trigonal Zn2SrAs2 [P-3m1] by PBEsol => calculated bandgap 0.30 eV
rock-salt LiCl by r2SCAN+D3(BJ) => calculated minimum direct energy gap 7.456 eV [expt.: band gap = 9.5 eV (approximate, exciton absorption not clearly separated, optical absorption)]
rhombohedral Al2YScN4 [R3m] by PET-OMat-S (machine-learned potential) => elastic modulus C44 125.4 GPa, Poisson's ratio (Voigt–Reuss–Hill average) 0.237, longitudinal sound velocity v_l (polycrystalline) 8.767 km s⁻¹, transverse acoustic velocity v_T in polycrystalline form 5.150 km s⁻¹, θ_D^el 769.9 K
cubic Ca3Sr [Pm-3m] by PBEsol => formation energy 0.01 eV atom⁻¹
LiZnP [F-43m] by LDA (VWN) => electron band mass 0.32 m_e
hexagonal NiSb by PBE (remark: doubtful) => average v_F 6.176 10⁵ m/s
rhombohedral CsO3Br [R3m] by PBEsol => compression modulus 18 GPa
tetragonal PtS, under 8 GPa by r2SCAN => relative volume variation -5.135 %